GGA-PBE run on Pt4Se5S3, sheet (remark: doubtful: the cell and its end members may not have kept one structure) finished: energy of mixing from PtS2 and PtSe2 as such sheets = 5.080 meV/atom
GFN1-xTB (tight binding) run on Pt₂Se₃S, two-dimensional (2D) nanosheet (remark: doubtful: the cell and its end members may not have kept one structure) finished: energy of mixing from PtS2 and PtSe2 as such sheets = -2.010 meV/atom